Simulation summary

Crystal; Case; Functional; Minimum Cl(molecule)–H(inhibitor) distance [Å]; Minimum Zr(molecule)–C(inhibitor) distance [Å]; Vertical distance of the precursor's Zr above the undisturbed layer's highest heavy atom [Å]; q_Bader of the adsorbed molecule [e]
bare W(110); "ZrCl4 adsorbed on a full inhibitor layer of aniline (bound by aniline → C6H6N* + ½ H2; 2.7 per nm²), 1.48 nm² cell"; r2SCAN+rVV10; 2.32; 2.66; 0.2; -0.15